formula  space group  method  remark  result
Sn₄Y₆CdMg  P4/mmm  DFT (r2SCAN)  doubtful: the cell is unstable against strain in DFT  single-crystal elastic constant C11 30.87 GPa; single-crystal elastic constant C12 91.19 GPa; single-crystal elastic constant C13 54.58 GPa; single-crystal elastic constant C33 75.92 GPa; single-crystal elastic constant C44 -15.84 GPa
W2CoPtNi2  P4mm  DFT-PBEsol  -  single-crystal elastic constant C11 467.8 GPa; single-crystal elastic constant C12 160.9 GPa; single-crystal elastic constant C13 220.9 GPa; single-crystal elastic constant C33 344.7 GPa; single-crystal elastic constant C44 155.3 GPa; ν_VRH 0.329
Pt3Sn  Fm-3m  DFT (r2SCAN)  doubtful: the cell is unstable against strain in DFT  single-crystal elastic constant C11 189.2 GPa; single-crystal elastic constant C12 225.8 GPa; single-crystal elastic constant C44 69.13 GPa
Sn₂Ba  P6/mmm  MACE-MPA-0 (machine-learned potential)  -  single-crystal elastic constant C11 43.87 GPa; single-crystal elastic constant C12 47.52 GPa; single-crystal elastic constant C13 9.77 GPa; single-crystal elastic constant C33 35.65 GPa; single-crystal elastic constant C44 12.77 GPa